Simulation summary

S substituting for Ru at the Σ9 (221)[1-10] symmetric tilt grain boundary in CsCl-type RuAl, 1.25 solute atoms per nm² / PBEsol + Landauer transport (remark: the same calculation in r2SCAN missed its lab check on pure metals' clean boundaries; may not be converged) / Δγ_GB (specific resistance change from the clean GB): 0.235 fΩ m² / resistance–area product (RA): 1.05 fΩ m² / average electron reflection coefficient: 59.2 % / areal Landauer conductance: 0.5618 ×10¹⁵ S/m²
H at the Σ5 (210)[001] symmetric tilt grain boundary in fcc Cu, interstitial, 3.5 solute atoms per nm² / LAK + Landauer transport (remark: the same calculation in r2SCAN missed its lab check on pure metals' clean boundaries) / Δγ_GB (specific resistance change from the clean GB): 0.090 fΩ m² / resistance–area product (RA): 0.236 fΩ m² / average electron reflection coefficient: 21.4 % / areal Landauer conductance: 0.9070 ×10¹⁵ S/m²
N-decorated asymmetric Σ75 (3 4̄ 0)/(2 1̄1 10) grain boundary (52.2°) in bcc Mo, most stable arrangement found, 5.37 solute atoms per nm² / PBEsol + Landauer transport (remark: the same calculation in r2SCAN missed its lab check on pure metals' clean boundaries) / Δγ_GB (specific resistance change from the clean GB): 0.194 fΩ m² / resistance–area product (RA): 1.10 fΩ m² / mean reflection coefficient for electrons arriving from the (3 4̄ 0) grain: 57.5 % / mean reflection coefficient for electrons arriving from the (2 1̄1 10) grain: 56.9 % / areal Landauer conductance: 0.5202 ×10¹⁵ S/m²
F guest atoms at the symmetric (101̄2)[12̄10] tilt boundary of hcp Ru, substitutional at Ru site, 2.92 solute atoms/nm² / r2SCAN + Landauer transport (remark: this method missed its lab check on pure metals' clean boundaries; may not be converged) / Δγ_GB (specific resistance change from the clean GB): 0.139 fΩ m² / resistance–area product (RA): 0.682 fΩ m² / average electron reflection coefficient: 54.3 % / areal Landauer conductance: 0.7955 ×10¹⁵ S/m²
aluminum on the Ni sublattice at the Σ3 (112)[11̄0] symmetric tilt grain boundary in NiAl with the CsCl structure, solute coverage of 4.98 nm⁻² / r2SCAN + Landauer transport (remark: this method missed its lab check on pure metals' clean boundaries; the solute changed the boundary's structure; may not be converged) / Δγ_GB (specific resistance change from the clean GB): 0.239 fΩ m² / resistance–area product (RA): 0.529 fΩ m² / average electron reflection coefficient: 35.7 % / areal Landauer conductance: 0.6735 ×10¹⁵ S/m²
F at the Σ3(112)[11̄0] symmetric tilt GB in fcc Rh, substitutional at Rh site, 2.83 solute atoms/nm² / r2SCAN + Landauer transport (remark: this method missed its lab check on pure metals' clean boundaries; may not be converged) / Δγ_GB (specific resistance change from the clean GB): 0.118 fΩ m² / resistance–area product (RA): 0.486 fΩ m² / average electron reflection coefficient: 52.9 % / areal Landauer conductance: 1.089 ×10¹⁵ S/m²
Mg substituting for Si at the (011) twin boundary in C54 TiSi2, 3.53 solute atoms per nm², with a the shortest axis and c the longest / LAK + Landauer transport (remark: the same calculation in r2SCAN missed its lab check on pure metals' clean boundaries; the solute hardly binds there; the solute's site lies off the boundary plane; may not be converged) / Δγ_GB (specific resistance change from the clean GB): 0.787 fΩ m² / resistance–area product (RA): 1.60 fΩ m² / average electron reflection coefficient: 49.6 % / areal Landauer conductance: 0.3099 ×10¹⁵ S/m²
Zn segregated to the Σ11 (113)[11̄0] symmetric tilt GB in face-centred cubic Ir, substitutional at Ir site, 8.16 solute atoms/nm² / PBEsol+SOC + Landauer transport (remark: the same calculation in r2SCAN missed its lab check on pure metals' clean boundaries; may not be converged) / Δγ_GB (specific resistance change from the clean GB): 0.383 fΩ m² / resistance–area product (RA): 0.711 fΩ m² / average electron reflection coefficient: 58.0 % / areal Landauer conductance: 0.8147 ×10¹⁵ S/m²